Calculated properties

| formula | symmetry | case | theory | result |
|---|---|---|---|---|
| (001) V2P4S13 surface | No. 2 | P-terminated, with S and 2 S beneath | r2SCAN+rVV10 | on-site magnetic moment μ of the outermost V atoms 0.06 μB |
| SrCu9Sn4 | I4/mcm | (001) surface, ending in 2 Cu over 2 Sn | DFT-r2SCAN | workfunction 4.49 eV |